DFT results

1. Ac2H2TeS [P-3m1]: r²SCAN V_zz(Ac) 19.0 ×10²¹ V/m², EFG asymmetry (Ac) 0.00, V_zz(H) -0.33 ×10²¹ V/m², EFG asymmetry (H) 0.00, absolute value of the nuclear quadrupole coupling constant of hydrogen 0.023 MHz, highest-frequency H NQR line 0.017 MHz
2. CuTa2O6 [Immm]: r²SCAN conduction-band density-of-states effective mass 2.0 m0, 300 K effective density of conduction-band states N_C 7.3e+19 per cm³, CB1–CB2 separation within the CBM spin channel 0.09 eV, valence-band hole effective mass 2.6 m0, density-of-states mass m_d* for holes 3.7 m0, effective valence band density of states (300 K) 1.8e+20 per cm³